First-principles data

* Ba6NiZn [P-31c]: PET-OMat-S (machine-learned potential) bulk modulus 11 GPa
* Ni2Ta [Fd-3m]: r2SCAN bulk modulus 246 GPa
* GaAl4N2As3 [I-4m2], on the lattice of InAl4N2As3: PBEsol bulk modulus 84 GPa
* AlLaPd [C2/m]: r2SCAN bulk modulus 70 GPa